First-principles data

Y3AlN (Pm-3m), +1.6% biaxial (111) strain at constant perpendicular cell length
functional: r2SCAN
resistivity times mean free path, ρλ (along c): 22.43 10⁻¹⁶ Ω m²
energy relative to the unstrained cell: 7.824 meV/atom
mean in-plane stress, positive in tension: 3.469 GPa

CaScTaCu2 (I-4m2)
functional: PBEsol
remark: doubtful: two programs disagree under PBEsol
resistivity times mean free path, ρλ (along c): 20.97 10⁻¹⁶ Ω m²

La2P (I41/amd)
functional: r2SCAN
resistivity times mean free path, ρλ (along c): 21.38 10⁻¹⁶ Ω m²

ZnTi2Mo (P4/mmm)
functional: r2SCAN
resistivity times mean free path, ρλ (along c): 12.34 10⁻¹⁶ Ω m²

Zr4PtGa (I422)
functional: r2SCAN
resistivity times mean free path, ρλ (along c): 11.27 10⁻¹⁶ Ω m²

Ga2C (P63/mmc)
functional: PBEsol
resistivity times mean free path, ρλ (along c): 26.50 10⁻¹⁶ Ω m²

Zr3NbAg2 (P4/mmm)
functional: PBEsol
resistivity times mean free path, ρλ (along c): 16.57 10⁻¹⁶ Ω m²

LaRu2Al2B (P4/mmm)
functional: r2SCAN
resistivity times mean free path, ρλ (along c): 18.89 10⁻¹⁶ Ω m²